Calculated properties

We ran r2SCAN on an extra Zn atom in amorphous Si4O5N2 (charge +2, mean over cells' lowest sites) (remark: this method missed its lab check; a learned potential made the glass) and found that its distance between Zn and the closest atom is 1.85 Å. We ran r2SCAN on amorphous CaMgSi2O6 with one added Zn atom (charge state +1, averaged over the lowest-energy site in each cell) (remark: this method missed its lab check; a learned potential made the glass) and found that its distance between Zn and the closest atom is 2.03 Å.